At the r²SCAN level, tetragonal Y8Al(110) in I4/mmm, tetragonal (22.1 Å slab) shows a D(E) averaged from about 0.2 eV below to about 0.2 eV above EF of 1.750 states/eV per atom.
At the HSE12s level, orthorhombic BaSr2Ga2Si2(010) in Immm, orthorhombic (12.1 Å slab) shows a D(E) averaged from about 0.2 eV below to about 0.2 eV above EF of 0.417 states/eV per atom.
According to AM05, a Hf substitutional on Ca in trigonal ordered Ba0.5Ca0.5PtGa in P-3m1, trigonal (site fraction 1/4) (remark: doubtful: it includes the strain energy of another functional's geometry) has a ΔE_sub of -0.43 eV.
According to r²SCAN, BaIrGe in P4/nmm has a V/N of 29.5 Å³ per atom.
At the r²SCAN level, monoclinic Fe5Ga in C2/m, monoclinic shows a V/N of 11.9 Å³ per atom.
At the HISS level, hexagonal NaO(11-20) in P63/mmc, hexagonal (5.5 Å slab) (remark: doubtful: it includes the strain energy of another functional's geometry) shows an E_surf of 0.78 J m⁻².
According to BEEF-vdW, K substituting for La (site 1 of 2) in La6Sb5Se in C2/m (1 in 18) has a D(E) averaged from about 0.4 eV below to about 0.4 eV above EF of 0.204 states/eV per atom.
At the r2SCAN+SOC level, Ti4PdS8 in C2/m shows a D(E) averaged from about 0.4 eV below to about 0.4 eV above EF of 0.337 states/eV per atom.
According to SCAN+rVV10, tetragonal Sr2Pd(100) in I4/mcm, tetragonal (11.1 Å slab) has a work function of 2.48 eV.
At the HSE level, an As substitutional on S in trigonal Ba2SH2 in P-3m1, trigonal (site fraction 1/6) shows an average nearest-neighbor distance at the 6-coordinate dopant site of 3.285 Å and a relative change in mean atomic volume of 1.440 %.
At the r²SCAN level, tetragonal Zr2AuAl2 in P4/mbm, tetragonal shows a D(E) averaged from about 0.4 eV below to about 0.4 eV above EF of 0.383 states/eV per atom.
According to PET-OMat-S (machine-learned potential), orthorhombic WGe2(100) in Pnma, orthorhombic (12.7 Å slab) has an E_surf of 1.50 J m⁻².
According to GGA-PBEsol, orthorhombic V3C(010) in Pnma, orthorhombic (9.8 Å slab) has an E_surf of 3.45 J m⁻².
At the r²SCAN level, tetragonal LaBiO2Te(100) in I4mm, tetragonal (6.1 Å slab) shows an IP of 4.60 eV.
At the SevenNet-0 (machine-learned potential) level, Sn8As6SeS in Immm shows a bulk modulus K of 48 GPa.
According to r²SCAN, the neutral H vacancy (4-fold site) in orthorhombic CsNa2H3 in Immm, orthorhombic (30-atom simulation cell) has an average outward movement of the atoms coordinating the defect site of 0.075 Å and a largest host-atom relaxation distance of 0.095 Å.